Simulation summary

r2SCAN+rVV10 run on LiCu3Bi8Te2 (P3m1) finished: shear modulus = 16 GPa, Young's modulus = 43 GPa
r2SCAN run on ScZr2B4N (R3m) finished: shear modulus = 211 GPa, Young's modulus = 485 GPa